HSE06 ΔSCF gives an O atom (bonded to 1 Si at 1.63 Å, 1 Zr at 2.05 Å and 1 Hf at 2.77 Å; 4.1 Å from the defect's centre; at the interface) at an O vacancy with added 2 H (charge 0; 0.3 Å into the amorphous SiO2 from the interface) in a stack of (100)-oriented orthorhombic Hf0.5Zr0.5O2 on amorphous SiO2 (remark: atoms' shifts narrowly missed their lab check; one small model of the interface; the alloy is an ordered stand-in; atoms move off their sites) an O 1s core-level binding-energy shift relative to the mean line inside the defect-free orthorhombic Hf0.5Zr0.5O2 of 0.34 eV.

r2SCAN ΔSCF gives an O atom (neighbours Ga at 1.84 Å (which has 4 O), Zn at 1.88 Å (4 O), Zn at 1.91 Å (4 O)) in amorphous ternary oxide containing gallium and zinc in a mole ratio of 1 to 5 (no defects, quench #4) (remark: not checked against measurements; a learned potential made the glass) an O 1s chemical shift in binding energy, referenced to the average of all O sites in the defect-free film of 0.05 eV.

PBEsol ΔSCF on HSE06 geometries predicts that an O atom (bonded to 3 Al at 1.78 to 1.85 Å; 3.2 Å from the defect's centre; 2.7 Å into the amorphous Al2O3 from the interface at the Si face (0001) of 4H-SiC) at an O vacancy (charge +2; 2.9 Å into the amorphous Al2O3 from the interface at the Si face (0001) of 4H-SiC) in a stack of Al2O3/4H-SiC(0001) interface (remark: atoms' shifts narrowly missed their lab check; one small model of the interface; includes a wider rearrangement of the stack; atoms move off their sites) has an O 1s chemical shift from the average binding energy in the bulk-like region of the amorphous Al2O3 in the absence of the defect of -0.22 eV, an initial-state O 1s CLS vs. the mean line of the defect-free a-Al2O3 interior of -0.10 eV and an O 1s CLS, screening part (ref. mean line inside defect-free a-Al2O3) of -0.12 eV.

LAK ΔSCF on r2SCAN geometries predicts that a hydroxyl's O at interstitial H (charge -1; with two electrons trapped on metals) in amorphous InGaZnO4 generated with a cooling rate of 3 K/ps (remark: a learned potential made the glass; without the cell's charged background, about 0.2 eV higher per unit of positive charge; some sites may ionize in a larger cell; some sites aren't minima in HSE06; most sites include a lasting rearrangement of the glass; most sites are probably less stable than at charge +1) has an O 1s XPS binding-energy shift from the element's mean in the defect-free film (33-site average) of 1.18 eV, a shift in O 1s core-electron binding energy (ΔCEBE) from the O average of the film without defects, minimum of 33 sites of 0.09 eV, an O 1s binding energy minus its mean over O atoms in the defect-free film, highest of 33 sites of 2.28 eV, a mean O 1s binding-energy shift of the 4 sites coordinated by 1 Ga and 1 Zn, referenced to the mean for O in the defect-free film of 1.35 eV and a mean O 1s binding-energy shift of the 4 sites coordinated by 2 In and 1 Zn, referenced to the mean for O in the defect-free film of 1.51 eV.

LAK ΔSCF on r2SCAN geometries gives an O atom (of a hydroxyl; neighbours Ga at 1.86 Å (which has 4 O), Ga at 1.95 Å (5 O); H at 1.009 Å; 1.01 Å from the defect) at an O vacancy holding two H (charge +2; as one H on metal and a hydroxyl; the missing O was bonded to 3 Ga; nearest metals Ga at 1.7 Å, Ga at 2.1 Å, Ga at 2.9 Å, Ga at 3.3 Å and Ga at 3.4 Å) in amorphous Ga2O3 (remark: a learned potential made the glass; without the cell's charged background, about 0.2 eV higher per unit of positive charge) an O 1s chemical shift in binding energy, referenced to the average of all O sites in the defect-free film of 1.51 eV.

r2SCAN ΔSCF on r2SCAN+rVV10 geometries gives an O atom (in C11H20O2; bonded to H and C; donating an H bond to O) of reacted 2,2,6,6-tetramethyl-3,5-heptanedione (enol) (inserted into a surface Si-N bond) on amorphous Si3N4 with 4.3 NH2 and 4.3 NH per nm² (coverage 0.43 per nm²) (remark: not checked against measurements; one small patch, and a learned potential made the glass; the surface is metastable, as it has a lower form; other products may be lower) a core-level O 1s binding-energy shift (relative to O bonded to H and C in gaseous Hthd) of -1.52 eV, an initial-state part of the O 1s shift (relative to O bonded to H and C in gaseous Hthd) of -0.81 eV and a final-state (screening) part of the O 1s shift (relative to O bonded to H and C in gaseous Hthd) of -0.71 eV.

LAK ΔSCF on r2SCAN geometries predicts that an O atom (of a hydroxyl; neighbours Ga at 1.91 Å (which has 4 O), Zn at 2.23 Å (5 O), In at 2.30 Å (6 O); H at 1.012 Å; 1.01 Å from the defect) at interstitial H (charge +1; as a hydroxyl; nearest metals Ga at 2.2 Å, Zn at 2.4 Å, Zn at 2.6 Å, Ga at 2.9 Å and In at 2.9 Å) in a-InGaZnO (In:Ga:Zn = 2:1:3) (remark: a learned potential made the glass; without the cell's charged background, about 0.2 eV higher per unit of positive charge) has an O 1s chemical shift in binding energy, referenced to the average of all O sites in the defect-free film of 1.84 eV.

HSE06 ΔSCF on r2SCAN geometries predicts that the complex formed by an O vacancy defect and an Y-for-Zr substitution in zirconium silicate [No. 141] (charge +1, atom: O with 2 Si at 1.65 to 1.75 Å and 1 Zr at 2.33 Å, 4.2 Å from the defect) (remark: such values missed their lab check) has an O 1s BE shift vs. pristine crystal of 1.62 eV.

r2SCAN ΔSCF on HSE06 geometries gives an O atom (bonded to 1 Zn at 1.99 Å and 3 In at 2.10 to 2.27 Å; 0.2 Å from the defect's centre; 4.1 Å into the amorphous In3GaZn2O8 from the interface) at an O vacancy (charge +2; 4.0 Å into the amorphous In3GaZn2O8 from the interface) in a stack of amorphous In3GaZn2O8 with an amorphous HfO2 overlayer (remark: atoms' shifts narrowly missed their lab check; one small model of the interface; atoms move off their sites; the defect has rebonded away from its first site) an O 1s binding energy shift with respect to the same atom without the defect of 1.53 eV.

HSE06 ΔSCF on r2SCAN+rVV10 geometries gives an O atom (in C4H10BO2; bonded to B and C; one of 2 alike) of the adsorbed product of the step O-H* + B(OEt)3 → O-B(OEt)2* + EtOH on α-cristobalite SiO2(101) with 4.9 single silanols per nm² (coverage 0.61 per nm²) (remark: not checked against measurements; the product may have lower forms) a core-level O 1s binding-energy shift (relative to O bonded to B and C in gaseous B(OEt)3) of 0.10 eV.

PBEsol ΔSCF on HSE06 geometries predicts that an O atom (bonded to 3 Ga at 1.86 to 2.05 Å; 2.1 Å from the defect's centre; 1.6 Å into the β-Ga2O3 from the interface) at an O vacancy (charge +2; 3.1 Å into the β-Ga2O3 from the interface) in a stack of amorphous Al2O3 on β-Ga2O3(-201) (remark: atoms' shifts narrowly missed their lab check; one small model of the interface; the glass has partly ordered) has an O 1s binding-energy shift (ΔEB) with respect to the average line in the β-Ga2O3 without the defect of 0.70 eV, an initial-state part of the O 1s shift (relative to the mean line inside the β-Ga2O3 without the defect) of 0.66 eV and a final-state (screening) part of the O 1s shift (relative to the mean line inside the β-Ga2O3 without the defect) of 0.04 eV.

HSE06 ΔSCF on r2SCAN geometries gives an O atom (neighbours In at 2.06 Å (which has 6 O), In at 2.11 Å (6 O), In at 2.20 Å (6 O), In at 2.27 Å (5 O)) in amorphous ternary oxide containing indium and gallium in a mole ratio of 3 to 1 (no defects, quench #5) (remark: not checked against measurements; a learned potential made the glass) an O 1s chemical shift in binding energy, referenced to the average of all O sites in the defect-free film of 0.23 eV.